Computed values

Cu1 Ga1 Se4 Zn2 (R3m), neutral zinc-site vacancy (site 2 of 2), 32-atom cell, μi = μi(pure element) by DFT-LDA (remark: doubtful: it includes the strain energy of another functional's geometry) => formation energy E_f 0.72 eV
Au3 Ba2 Ga4 In1 (P-4m2), neutral barium-site vacancy, 30-atom cell, μi = μi(pure element) by HSE (remark: doubtful: it includes the strain energy of another functional's geometry) => formation energy E_f 3.39 eV
As1 O6 Sb1 Sr1 (P312), neutral copper interstitial, 27-atom cell, μi = μi(pure element) by MACE-MPA-0 (machine-learned potential) => formation energy E_f 1.81 eV
In5 Sn2 (C2/m), neutral hydrogen interstitial, 28-atom supercell, In-rich conditions by optB88-vdW (remark: doubtful: it includes the strain energy of another functional's geometry) => formation energy E_f 1.10 eV
USAs (P4/nmm), neutral As-on-S antisite, 24-atom cell, from the pure elements by r²SCAN => formation energy E_f 1.92 eV
Co1 Se2 Zr6 (P31m), neutral zirconium-site vacancy (11-fold site), 27-atom cell, μi = μi(pure element) by PET-OMat-S (machine-learned potential) => formation energy E_f 1.76 eV
N2 V1 Y1 (P63/mmc), neutral antisite yttrium on the vanadium sublattice, 32-atom cell, μi = μi(pure element) by HSE (remark: doubtful: it includes the strain energy of another functional's geometry) => formation energy E_f 0.45 eV
Ni2In2Bi (P3m1), neutral Ni interstitial, 30-atom cell, from the pure elements by GGA-PBEsol => formation energy E_f 0.60 eV
Ag2 Ba2 Sr1 (P4/mbm), neutral silver-site vacancy, 30-atom cell, μi = μi(pure element) by BEEF-vdW (remark: doubtful: it includes the strain energy of another functional's geometry) => formation energy E_f 0.91 eV
Al5 Mn1 (P21/m), neutral native aluminum interstitial, 36-atom supercell, Al-rich conditions by AM05 (remark: doubtful: it includes the strain energy of another functional's geometry) => formation energy E_f 1.37 eV
In1 Sb1 Se3, neutral selenium-site vacancy (next to 3 In and 3 Sb) in a sheet, 20-atom cell, μi = μi(pure element) by HSE (remark: doubtful: it includes the strain energy of another functional's geometry) => formation energy E_f 1.82 eV
Ir3 La2 Mn1 Si4 (P-4m2), neutral iridium-site vacancy (4-fold site), 30-atom cell, μi = μi(pure element) by PET-OMat-S (machine-learned potential) => formation energy E_f 2.89 eV